DFT results

clean alpha-Al₂O₃ (0001), ordered monolayer of the sulfonic acid C12H26O3S (R-SO3H → RSO3* + H*, R = dodecyl, H* on a surface anion)
functional: r2SCAN+rVV10 on rev-vdW-DF2 geometries
remark: this kind of calculation missed its lab check
packing density with the lowest energy per molecule among 2.56, 3.41 and 5.11: 3.41 molecules/nm²

α-quartz SiO2(0001) with 9.7 geminal silanols per nm², ordered monolayer of the aminosilane C15H35NSi (O-H* + R-SiMe2(NMe2) → O-SiMe2R* + HNMe2, R = undecyl)
functional: r2SCAN+rVV10 on rev-vdW-DF2 geometries
remark: this kind of calculation missed its lab check
packing density with the lowest energy per molecule among 1.95, 2.44 and 3.25: 1.95 molecules/nm²

pristine (001) facet of monoclinic-phase WO₃, ordered monolayer of the phosphonic acid C4H11O3P (R-PO(OH)2 → RPO3H* + H*, R = butyl, H* on a surface anion)
functional: optB88-vdW on rev-vdW-DF2 geometries
remark: this kind of calculation missed its lab check; at one density or more, protons moved, so the layer isn't quite the equation's product
surface coverage giving the lowest energy per molecule, out of 1.84 and 3.69: 1.84 molecules/nm²

pristine (001) facet of monoclinic-phase HfO₂, ordered monolayer of the phosphonic acid C11H25O3P (R-PO(OH)2 → RPO3H* + H*, R = undecyl, H* on a surface anion)
functional: rev-vdW-DF2
remark: this kind of calculation missed its lab check; at one density or more, includes a rearrangement of the surface; at one density or more, protons moved, so the layer isn't quite the equation's product
surface coverage giving the lowest energy per molecule, out of 2.53 and 3.79: 2.53 molecules/nm²

bare Cu₂O(111) surface, ordered monolayer of the thiol C6HF5S (R-SH → RS* + H*, R = pentafluorophenyl, H* on a surface anion)
functional: rev-vdW-DF2
remark: this kind of calculation missed its lab check; a non-stoichiometric surface may be more stable; at one density or more, the molecules pull a cation off the surface, and may etch it; at one density or more, includes a rearrangement of the surface
surface coverage giving the lowest energy per molecule, out of 2.15 and 3.23: 2.15 molecules/nm²

bare TiN(100) surface, ordered monolayer of the phosphonic acid C6H7O3P (R-PO(OH)2 → RPO3H* + ½ H2, R = phenyl)
functional: optB88-vdW on rev-vdW-DF2 geometries
remark: this kind of calculation missed its lab check
packing density with the lowest energy per molecule among 3.2, 3.74 and 4.48: 3.74 molecules/nm²

bare Cu(100), ordered monolayer of the phosphonic acid C18H39O3P (R-PO(OH)2 → RPO3H* + ½ H2, R = octadecyl)
functional: r2SCAN+rVV10 on rev-vdW-DF2 geometries
remark: this kind of calculation missed its lab check; at one density or more, a proton has passed between the heads, so the equation gives their average form
packing density with the lowest energy per molecule among 3.94, 4.51 and 5.26: 4.51 molecules/nm²

β-Si3N4(0001) with 6.0 OH and 6.0 NH per nm², ordered monolayer of the silanetriol C11H26O4Si (O-H* + R-Si(OH)3 → O-Si(OH)2R* + H2O, R = 11-hydroxyundecyl)
functional: optB88-vdW on rev-vdW-DF2 geometries
remark: this kind of calculation missed its lab check; the silanes aren't cross-linked
surface coverage giving the lowest energy per molecule, out of 2 and 4: 2.00 molecules/nm²

clean ruthenium (0001) surface, ordered monolayer of the amine C6H7N (R-NH2 → RNH2*, R = phenyl)
functional: optB88-vdW on rev-vdW-DF2 geometries
remark: this kind of calculation missed its lab check; at one density or more, not every molecule is bonded to the surface
packing density with the lowest energy per molecule among 3.17, 3.97 and 4.54: 3.17 molecules/nm²

clean molybdenum (110) surface, ordered monolayer of the carboxylic acid C19H38O2 (R-COOH → RCOO* + ½ H2, R = octadecyl)
functional: optB88-vdW on rev-vdW-DF2 geometries
remark: this kind of calculation missed its lab check; at one density or more, a carboxylate has bent over, and binds through its carbon too
packing density with the lowest energy per molecule among 3.58, 4.09 and 4.77: 3.58 molecules/nm²

pristine (1̄11) facet of monoclinic-phase ZrO₂, ordered monolayer of the sulfonic acid C18H38O3S (R-SO3H → RSO3* + H*, R = octadecyl, H* on a surface anion)
functional: optB88-vdW on rev-vdW-DF2 geometries
remark: this kind of calculation missed its lab check
surface coverage giving the lowest energy per molecule, out of 2.25 and 4.51: 2.25 molecules/nm²

clean tungsten (110) surface, ordered monolayer of the phosphonic acid C12H27O3P (R-PO(OH)2 → RPO3H* + ½ H2, R = dodecyl)
functional: optB88-vdW on rev-vdW-DF2 geometries
remark: this kind of calculation missed its lab check
packing density with the lowest energy per molecule among 3.54, 4.04 and 4.72: 4.72 molecules/nm²